Computed values

Q: What does r²SCAN give for Sb at the Σ7 (321)[-111] symmetric tilt grain boundary in bcc Mo (substituting for Mo 0.8 Å from the boundary plane, one solute atom per 0.93 nm²) (remark: this method missed its lab check)?
A: The segregation energy from a substitutional site in bulk Mo (negative if bound) is -0.78 eV.